Calculated properties

We ran r2SCANh on LN-type ZnSnO3 and found that its electronic permittivity is 4.06, its lowest optical vibration at Γ is 113 cm⁻¹ and its highest vibration at Γ, with the longitudinal shift is 724 cm⁻¹.
When the (001) surface of CdZnSb2 (P212121) is calculated with r2SCAN+rVV10, the ionization potential is 4.61 eV.
We ran G0W0 from r2SCAN on orthorhombic InI (Cmcm) and found that its electrons' onset of fast impact ionisation by G0W0 is 4.93 eV, its calculated band gap by G0W0, as the ionisation rates use it is 1.92 eV, its holes' onset of fast impact ionisation by G0W0 is 4.6 eV and its lifetime of electrons 15 eV above the conduction bottom by G0W0 is 0.49 fs.
When orthorhombic BaZnGeSe4 (Ama2) is calculated with r2SCAN, of the electrons alone, at long wavelengths, the birefringence is 0.231 and the refractive index is 2.355.
We ran Meep, on r2SCAN+rVV10 with the gap of HSE06 on tetragonal CuCd2InSe4 (I-42m) and found that its wire-grid extinction ratio at 365 nm is 8.5 dB and its wire-grid transmittance at 365 nm is 77 %.
We ran r2SCAN+rVV10 on orthorhombic Hf2CuGe4 (170) (Cmcm) and found that its work function is 4.45 eV.
When tetragonal LaHgSn2 (212) (P4/mmm) is calculated with r2SCAN meta-GGA, the surface energy is 0.69 J/m².
We ran Boltzmann equation in the hybrid HSE06 on orthorhombic Ba2Cu3O5 (Cmmm) and found that its share of the lattice thermal conductivity that is tunnelling between modes at 300 K by the Boltzmann equation in HSE06 is 8.40 % and its mean width of the phonons, as a share of their frequency, in HSE06 at 300 K is 2.7 %.